Computed values

HSE06 on r2SCAN geometries predicts that a Zn atom (bonded to 4 O; 3.87 Å from the defect) at an O vacancy (charge 0; the missing O was bonded to 1 Ga and 3 Zn; nearest metals Ga at 1.6 Å, Zn at 1.8 Å, Zn at 1.8 Å, Zn at 3.1 Å and Ga at 3.4 Å) in amorphous InGaZnO4 generated with a cooling rate of 3 K/ps (remark: such values missed their lab check; a learned potential made the glass) has a QCC C_Q for Zn-67 of 10.9 MHz.